First-principles data

[PBEsol on HSE06 geometries] sapphire (Al2O3), palladium dopant on an aluminum site (PdAl), charge -1, spin 1, about C3 symmetry, nucleus: Al with 6 O at 1.79 to 2.01 Å, 3.22 Å from the atom with the most spin, mean of 3 alike: quadrupole coupling constant CQ(²⁷Al) = -4.84 MHz, atomic spin population (Voronoi partitioning) = 0.001 electrons
[HSE06] AlN, gold dopant on an aluminum site (AuAl), charge +2, spin 1, about C3v symmetry, nucleus: Al with 4 N at 1.87 to 1.96 Å, 3.11 Å from the atom with the most spin, mean of 3 alike: quadrupole coupling constant CQ(²⁷Al) = 6.32 MHz, EFG asymmetry parameter η = 0.48, atomic spin population (Voronoi partitioning) = 0.002 electrons, atomic p spin population ρp (PAW sphere) = 0.001 electrons